CF2 adsorbed on Si0.5Ge0.5(100)-(2×1), with one Cl on each dimer atom, coverage 0.82 per nm², intact; r2SCAN+rVV10 (remark: one random arrangement of the alloy; at best metastable, as a reacted form is lower in r2SCAN+rVV10); minimum non-bonding separation of adsorbate C from surface Cl 3.21 Å; largest C-F bond length change, adsorbed minus free molecule -0.001 Å